Crystal; Symmetry; Theory; Volume per atom [A^3/atom]
ordered In0.5Ga0.5F2; No. 14; DFT-r2SCAN; 14.5